First-principles data

crystal & space group & case & method & calculated bandgap energy [eV] \\
\hline
TiTaWAl & P4mm & (110)-oriented surface, 6.9 Å slab & MS-PBEl & 0.00 \\
RbK2OCl & P4/mbm & - & SCAN0 & 3.10 \\
RuRhCoAl3 & P3m1 & - & PBEsol & 0.00 \\
Sc6Zn5Sn & - & slab cut parallel to the (010) plane, film thickness ~7 Å, {110}-oriented with respect to the parent cubic axes, Zr in place of the outermost Sc & HSE06 & 0.00 \\